First-principles data

Q: What does r2SCAN+rVV10 give for silica(101) [I-42d] covered by orthorhombic Ge2ON2(100)?
A: The ideal work of separation is 2.48 J m⁻² and the interfacial dipole shift is 2.09 eV.

Task: estimate the r2SCAN+rVV10 result for cuprite cuprous oxide (110) covered by monoclinic Ni3Sn4(001) (remark: this method failed a lab check: work of separation).
Answer: ideal work of separation 1.68 J m⁻²